## Pt2Ni2GeSi3 (Pm), -1.6% biaxial strain in the (001) plane
GGA-PBEsol results
electronic density of states near the Fermi level (within about 0.2 eV): 0.341 states/eV per atom
ΔE vs. the undeformed cell: 6.359 meV atom⁻¹
average in-plane stress (tensile positive): -4.590 GPa